Calculated properties

CaLa2CrO6 (P-1, no. 2)
functional: r2SCAN+U
remark: without LO-TO splitting
highest zone-center phonon frequency: 694 cm⁻¹